First-principles data

Ag$_{2}$ZnSiS$_{4}$ (space group Pc, No. 7); DFT (r2SCAN); avg. Bader vol. (Ag): 21.5 Å^3; avg. Bader vol. (Zn): 13.2 Å^3; avg. Bader vol. (Si): 5.9 Å^3; avg. Bader vol. (S): 26.2 Å^3
LaRh$_{2}$Al$_{10}$ (space group Cmcm, No. 63); DFT (r2SCAN); avg. Bader vol. (La): 21.2 Å^3; avg. Bader vol. (Rh): 32.4 Å^3; avg. Bader vol. (Al): 12.8 Å^3
Cs$_{2}$BaIn$_{2}$Br$_{6}$ (space group C2/m, No. 12); r2SCAN+rVV10; avg. Bader vol. (Cs): 40.9 Å^3; avg. Bader vol. (Ba): 28.9 Å^3; avg. Bader vol. (In): 35.0 Å^3; avg. Bader vol. (Br): 45.1 Å^3
ZrFe2Al5 (space group Cmme); DFT (r2SCAN); avg. Bader vol. (Zr): 16.4 Å^3; avg. Bader vol. (Fe): 18.8 Å^3; avg. Bader vol. (Al): 13.1 Å^3
ScIrGe2 (space group Immm); DFT (r2SCAN); avg. Bader vol. (Sc): 11.7 Å^3; avg. Bader vol. (Ir): 23.3 Å^3; avg. Bader vol. (Ge): 17.9 Å^3
La$_{2}$Rh$_{4}$Ge$_{3}$As (space group P-4m2, No. 115); DFT (r2SCAN); avg. Bader vol. (La): 20.7 Å^3; avg. Bader vol. (Rh): 19.5 Å^3; avg. Bader vol. (Ge): 16.4 Å^3; avg. Bader vol. (As): 17.4 Å^3
CaEu(OH)$_{2}$Cl$_{2}$ (space group P3m1, No. 156); DFT (r2SCAN); avg. Bader vol. (Ca): 13.1 Å^3; avg. Bader vol. (Eu): 19.4 Å^3; avg. Bader vol. (O): 17.6 Å^3; avg. Bader vol. (H): 2.5 Å^3; avg. Bader vol. (Cl): 31.3 Å^3
Sm$_{2}$SnS$_{5}$ (space group Pbam, No. 55); DFT (r2SCAN); avg. Bader vol. (Sm): 17.2 Å^3; avg. Bader vol. (Sn): 14.8 Å^3; avg. Bader vol. (S): 24.7 Å^3
LiUNpSe$_{4}$ (space group Imma, No. 74); r2SCAN+rVV10; avg. Bader vol. (Li): 4.4 Å^3; avg. Bader vol. (U): 21.0 Å^3; avg. Bader vol. (Np): 21.6 Å^3; avg. Bader vol. (Se): 39.1 Å^3
Np2Au3Al4Si2 (space group Cmmm); DFT (r2SCAN); avg. Bader vol. (Np): 22.1 Å^3; avg. Bader vol. (Au): 33.5 Å^3; avg. Bader vol. (Al): 7.8 Å^3; avg. Bader vol. (Si): 19.2 Å^3
Li$_{2}$GeF$_{6}$ (space group P4$_{2}$/mnm, No. 136); DFT (r2SCAN); avg. Bader vol. (Li): 2.9 Å^3; avg. Bader vol. (Ge): 5.4 Å^3; avg. Bader vol. (F): 13.3 Å^3
Ta$_{5}$Co (space group Cmmm, No. 65); DFT (r2SCAN); avg. Bader vol. (Ta): 17.1 Å^3; avg. Bader vol. (Co): 15.5 Å^3